We ran PBEsol+SOC on O substituting for Cl (site 1 of 2) in Bi2STeCl2 (space group P3m1) (1 in 8) (remark: doubtful: the moment doesn't fit the electron count, so bands are partly filled on this k-mesh) and found that its net spin moment of the cell is 0.582 μB, its largest spin moment on one atom is 0.200 μB and its largest orbital moment on one atom, in size is 0.016 μB.
When a (001)-oriented surface of MnAu₅Cu₆ (space group Immm) (11.8 Å thick film) is calculated with DFT (r2SCAN), the work function is 4.74 eV.
We ran r2SCAN+SOC on Ti8Nb8Mo15Pb (space group Immm) and found that its density of states within about 0.4 eV of the Fermi level is 1.019 states/eV per atom.
When Y₂IrPd₃Ga₄ (space group P-4m2) is calculated with DFT (PBEsol), the density of states within about 0.4 eV of the Fermi level is 0.534 states/eV per atom.
We ran hybrid DFT (HSE06) on Sn2Si7C (space group R3m) and found that its density of states within about 0.4 eV of the Fermi level is 0.067 states/eV per atom.
When RbLi₂SbBr₆ (space group R-3) is calculated with DFT (PBEsol), the bulk modulus is 13 GPa.
We ran r2SCAN-L on P substituting for C in V4SnC2Se (space group P-6m2) (1 in 8) and found that its density of states within about 0.4 eV of the Fermi level is 0.742 states/eV per atom.
When the (110) surface of LaHfRh2 (space group P4/mmm) (9.2 Å film) is calculated with hybrid DFT (HSE06) (remark: doubtful: it includes the strain energy of another functional's geometry), the surface energy is 1.04 J/m2.
We ran DFT (r2SCAN) on Cs₂AgAuCl₅F (space group Fmm2) and found that its energy of formation is -1.42 eV/atom.
We ran DFT (r2SCAN) on Li₁₂TaBi₃O₁₆ (space group R3m) and found that its mean electron mass is 0.69 m_e.
We ran DFT (r2SCAN) on BeO (space group F-43m) and found that its theoretical smallest direct gap is 8.509 eV. In experiments on BeO (P63mc), the band gap is 10.6 eV.
When a neutral Zn vacancy in UNi4Zn (space group F-43m) (24-atom cell) is calculated with DFT (r2SCAN), the density of states within about 0.4 eV of the Fermi level is 1.234 states/eV per atom.